First-principles data

- CeRhIrGe2 (space group P4/nmm): r2SCAN sizes of spin moments (with spin-orbit coupling, Ce) 0.80 μB
- MnGeTeO6 (space group P312): r2SCAN+U sizes of spin moments (with spin-orbit coupling, Mn) 4.35 μB
- Cs3PaPu3Se8 (space group R-3m): r2SCAN+rVV10 sizes of spin moments (with spin-orbit coupling, Pa) 0.84 μB, sizes of spin moments (with spin-orbit coupling, Pu) 4.67 μB, net spin moment (with spin-orbit coupling) 15.50 μB per formula unit
- RbUO3 (space group Pm-3m): r2SCAN+U sizes of spin moments (with spin-orbit coupling, U) 0.88 μB
- LiAc3V2O9 (space group C2): r2SCAN+U sizes of spin moments (with spin-orbit coupling, V) 0.73 μB
- NiPt5Sb (space group P4/mmm): r2SCAN sizes of spin moments (with spin-orbit coupling, Ni) 1.04 μB
- Ra3Mn2S6 (space group I4/mmm): r2SCAN+rVV10 sizes of spin moments (with spin-orbit coupling, Mn) 3.71 μB
- LaCeTh2N4 (space group P2/m): r2SCAN sizes of spin moments (with spin-orbit coupling, Ce) 0.80 μB
- Tl2PbUBr8 (space group P-1): r2SCAN+U sizes of spin moments (with spin-orbit coupling, U) 1.85 μB, net spin moment (with spin-orbit coupling) 1.90 μB per formula unit
- Mn2Pd9Au (space group P4/mmm): r2SCAN sizes of spin moments (with spin-orbit coupling, Mn) 4.18 μB
- rhenium hexachloride (space group R-3): r2SCAN+rVV10 sizes of spin moments (with spin-orbit coupling, Re) 0.63 μB, net spin moment (with spin-orbit coupling) 0.95 μB per formula unit
- Ac2FeIrO8 (space group P-1): r2SCAN+U sizes of spin moments (with spin-orbit coupling, Fe) 3.17 μB, sizes of spin moments (with spin-orbit coupling, Ir) 0.84 μB